Simulation summary

Zn₂CdMgO₄ [I-42m, #121], V_Cd×, simulation box of 32 atoms by LAK (remark: doubtful: the cell, or its vacuum, may be too small for this result) → calculated largest gap near EF 0.779 eV, calculated ε(lowest unoccupied) − ε(highest occupied) 0.631 eV
La2Sn2O7 [Fd-3m] by HISS → calculated largest gap near EF 5.342 eV, calculated ε(lowest unoccupied) − ε(highest occupied) 5.342 eV; vs experimental value: band gap = 4.5 eV (pyrochlore)
LaTaN2O [Pmc21], P substituting for N (4-fold site), 1 in 16 by evGW0@r2SCAN → calculated largest gap near EF 1.605 eV, calculated ε(lowest unoccupied) − ε(highest occupied) 1.605 eV; vs experimental value: undoped LaTaN2O (perovskite): optical gap = 2.0 eV (powder, from absorption onset wavelength, diffuse reflectance)
Ca₆Cs₆SeI₁₇ [Cm, #8] by r2SCANh → calculated largest gap near EF 2.728 eV, calculated ε(lowest unoccupied) − ε(highest occupied) 1.782 eV, largest local spin magnetic moment μ_spin 0.724 Bohr magnetons
Al₂Ca₂O₅ [Ima2, #46], Hg_Al (4-fold site), 1 out of 8 by MGGAC (remark: doubtful: the moment doesn't fit the electron count, so bands are partly filled on this k-mesh) → calculated largest gap near EF 3.714 eV, calculated ε(lowest unoccupied) − ε(highest occupied) 0.000 eV
ZnHgCd₂Te₄ [Amm2, #38] by GW (G0W0 from r2SCAN) → calculated largest gap near EF 0.978 eV, calculated ε(lowest unoccupied) − ε(highest occupied) 0.978 eV
wurtzite-stannite ZnCu₂GeS₄ by HSE06 → calculated largest gap near EF 1.830 eV, calculated ε(lowest unoccupied) − ε(highest occupied) 1.830 eV; vs experimental value: band gap = 2.04 eV (orthorhombic)
In4Al3Sb7 [Imm2] by HSE06 → calculated largest gap near EF 1.036 eV, calculated ε(lowest unoccupied) − ε(highest occupied) 1.036 eV